Simulation summary

Ga2Al3N5 (space group C2/m), (100) surface, 9.8 Å film / HSE06 / E_vac − E_VBM 5.3 eV
Lu1 Na1 Se2 (space group R-3m, #166), (11-20) surface, 10.0 Å film / r2SCAN / E_vac − E_VBM 4.9 eV